First-principles data

Pd2V (space group No. 71) | r2SCAN+rVV10 | work of adhesion to MgO(001) by r2SCAN+rVV10: 0.83 J/m² | energy of the interface with MgO(001) by r2SCAN+rVV10: 2.66 J/m² | wetting ratio with MgO(001) by r2SCAN+rVV10: 0.19
Ge3Hf5 (space group No. 193), partner: MgO(001), face: (1 0 1) | r2SCAN+rVV10 | work of adhesion to MgO(001) by r2SCAN+rVV10: 1.23 J/m² | wetting ratio with MgO(001) by r2SCAN+rVV10: 0.27
MoZn3Zr4 (space group No. 123) | r2SCAN+rVV10 | work of adhesion to MgO(001) by r2SCAN+rVV10: 0.62 J/m² | wetting ratio with MgO(001) by r2SCAN+rVV10: 0.17
SbSc4Te4 (space group No. 12) | r2SCAN+rVV10 | work of adhesion to MgO(001) by r2SCAN+rVV10: 0.40 J/m² | energy of the interface with MgO(001) by r2SCAN+rVV10: 1.44 J/m² | wetting ratio with MgO(001) by r2SCAN+rVV10: 0.35
Mo3Si4Y2 (space group No. 14) | r2SCAN+rVV10 | work of adhesion to MgO(001) by r2SCAN+rVV10: 1.01 J/m²
CuGe3La3 (space group No. 44) | r2SCAN+rVV10 | work of adhesion to MgO(001) by r2SCAN+rVV10: 0.59 J/m² | wetting ratio with MgO(001) by r2SCAN+rVV10: 0.38
Cu4Al (space group P213) | r2SCAN+rVV10 | work of adhesion to MgO(001) by r2SCAN+rVV10: 0.89 J/m² | energy of the interface with MgO(001) by r2SCAN+rVV10: 2.32 J/m² | wetting ratio with MgO(001) by r2SCAN+rVV10: 0.23
Al2Hf5N3 (space group No. 166), partner: MgO(001), face: (0 0 1) | r2SCAN+rVV10 | work of adhesion to MgO(001) by r2SCAN+rVV10: 0.79 J/m² | wetting ratio with MgO(001) by r2SCAN+rVV10: 0.16
HfSe4Ta (space group No. 12) | r2SCAN+rVV10 | work of adhesion to MgO(001) by r2SCAN+rVV10: 0.40 J/m² | energy of the interface with MgO(001) by r2SCAN+rVV10: 1.05 J/m²
hcp Zr | r2SCAN+rVV10 | work of adhesion to MgO(001) by r2SCAN+rVV10: 1.17 J/m² | energy of the interface with MgO(001) by r2SCAN+rVV10: 2.02 J/m² | wetting ratio with MgO(001) by r2SCAN+rVV10: 0.30
CrB-type VB (space group Cmcm), partner: MgO(001), face: (0 1 0) | r2SCAN+rVV10 | work of adhesion to MgO(001) by r2SCAN+rVV10: 2.86 J/m² | wetting ratio with MgO(001) by r2SCAN+rVV10: 0.33 | energy of the interface with MgO(001) by r2SCAN+rVV10: 2.80 J/m²
Ge3SiTi2 (space group No. 51), partner: MgO(001), face: (0 1 0) | r2SCAN+rVV10 | work of adhesion to MgO(001) by r2SCAN+rVV10: 0.77 J/m² | wetting ratio with MgO(001) by r2SCAN+rVV10: 0.19